r²SCAN+rVV10 run on LiSbTe2 (space group R-3m), gap: HSE06, wavelength: 589, thickness: 500 finished: calculated Kane energy parameter of the lowest vertical band-to-band transition = 0.83 eV